First-principles data

According to LDA, the 1:1:1 Br/CN/I-terminated Si(111) surface (ε = −2%) has a grafting energy of -0.514 eV per site and a χ of 5.88 eV.
According to LDA, CH3/Si(111) under +1.2% strain has a grafting energy of 0.278 eV per site and an ionisation potential of 3.82 eV.